Calculated properties

Within HSE06, AcOF (P4/nmm) is found to have a calculated band gap of 5.52 eV. Tl2Ag2SnS4 (Ibam) was studied in r2SCAN+rVV10, where its volume equals 24.6 Å³ per atom. Within r2SCAN, D022 TiAl3 (I4/mmm) is found to have a magnetic moment of 0.00 μB per atom. Within r2SCAN+U, ZnCoMn2O4 (P-42m) is found to have a largest atomic moment of 3.97 μB, a magnetisation of 0.00 T and a lead of parallel spins over the best other order of -125 meV per magnetic atom. LiZnMn2Te4 (I-4) was studied in PBE, where its formation energy equals -0.32 eV per atom. Within r2SCAN with spin-orbit coupling, RhIrPt (I4mm) is found to have a mean spin splitting at the Fermi level in r2SCAN of 39 meV. TiCCl4F4 (P-1) was studied in r2SCAN+rVV10, where its formation energy equals -1.93 eV per atom. beta1-Ni3Si (no spin) was studied in r2SCAN, where its density equals 8.15 g/cm³, its cohesive energy equals 5.09 eV/atom and its states at Fermi level equals 0.508 per eV per atom. As measured, Ni3Si (Pm-3m) has a density of 7.857 g/cm³ (X-ray).